DFT results

- BaSb₂Te₄ (space group Cmcm): HSE06 calculated lowest direct bandgap 0.43 eV, calculated Eg (with SOC) 0.07 eV
- AgAlBr₄ (space group I4̄): HSE06 calculated lowest direct bandgap 4.61 eV
- MgPt(BO3)2 (space group R-3): HSE06 calculated lowest direct bandgap 4.24 eV, calculated Eg (with SOC) 4.16 eV
- Li₂SiN₂ (space group I4̄2d): HSE06 calculated lowest direct bandgap 6.00 eV
- CaHgMo₂O₈ (space group P1̄): HSE06 calculated lowest direct bandgap 3.87 eV, calculated Eg (with SOC) 3.76 eV
- MgBe₂(PO₄)₂ (space group P2₁/c): HSE06 calculated lowest direct bandgap 7.61 eV
- VF₅ (space group I4): HSE06 calculated lowest direct bandgap 5.29 eV
- YBeSiO₄(OH) (space group P2₁/c): HSE06 calculated lowest direct bandgap 6.92 eV
- Cu₂CdSnTe₃S (space group Cm): HSE06 calculated lowest direct bandgap 0.73 eV, calculated Eg (with SOC) 0.59 eV
- Sr₄Ru₂O₉ (space group P321): HSE06 calculated lowest direct bandgap 2.76 eV, calculated Eg (with SOC) 2.67 eV
- SrCa3Lu8O16 (space group Pm): HSE06 calculated lowest direct bandgap 5.34 eV
- Ag₃AlF₆ (space group C2/m): HSE06 calculated lowest direct bandgap 3.37 eV